First-principles data

1. pristine Si(001)(2×1), band of the wag of SiH2 bonded to two Ge (one mode per cell) at the reacting site after the step SiH2(g) → SiH2* (at neighbouring atoms of two dimers in one row (bare Ge and bare Ge)), 2.4 nm² cell: PBEsol (remark: not checked against measurements; the product may have lower forms; rough, from few k-points) I_IR per cell (in-plane, x + y) 520 km/mol